Computed values

Cr3Hf2Si4 (P21/c) was studied in r2SCAN, where its Hf 5d contribution to N(EF) in states per eV per Hf atom equals 0.34, its Cr 3d contribution to N(EF) in states per eV per Cr atom equals 0.55 and its Si 3p contribution to N(EF) in states per eV per Si atom equals 0.077.

AgCCrSc2 (P4/mmm) was studied in r2SCAN, where its Sc 3d contribution to N(EF) in states per eV per Sc atom equals 0.45, its Cr 3d contribution to N(EF) in states per eV per Cr atom equals 0.39, its Ag 4d contribution to N(EF) in states per eV per Ag atom equals 0.052 and its C 2p contribution to N(EF) in states per eV per C atom equals 0.082.

Within r2SCAN, ScGa2Al (P4/mmm) is found to have a Sc 3d contribution to N(EF) in states per eV per Sc atom of 0.55, a Ga 4s contribution to N(EF) in states per eV per Ga atom of 0.091, a Ga 4p contribution to N(EF) in states per eV per Ga atom of 0.20 and an Al 3p contribution to N(EF) in states per eV per Al atom of 0.22.

Within r2SCAN, Ag4O3 (C2/c) is found to have an Ag 4d contribution to N(EF) in states per eV per Ag atom of 0.15 and an O 2p contribution to N(EF) in states per eV per O atom of 0.23.

Re3Si5Tm2 (P4/mnc) was studied in r2SCAN, where its Tm 5d contribution to N(EF) in states per eV per Tm atom equals 0.35, its Re 5d contribution to N(EF) in states per eV per Re atom equals 0.64 and its Si 3p contribution to N(EF) in states per eV per Si atom equals 0.14.

Within r2SCAN, B2 CoGa (Pm-3m) is found to have a Co 3d contribution to N(EF) in states per eV per Co atom of 0.46, a Ga 4s contribution to N(EF) in states per eV per Ga atom of 0.010 and a Ga 4p contribution to N(EF) in states per eV per Ga atom of 0.11.

Within r2SCAN, vanadium diantimonide (Fddd) is found to have a V 3d contribution to N(EF) in states per eV per V atom of 0.69, a Sb 5s contribution to N(EF) in states per eV per Sb atom of 0.020 and a Sb 5p contribution to N(EF) in states per eV per Sb atom of 0.14.

Within r2SCAN, Ti4Mn (I4/m) is found to have a Ti 3d contribution to N(EF) in states per eV per Ti atom of 1.07 and a Mn 3d contribution to N(EF) in states per eV per Mn atom of 0.33.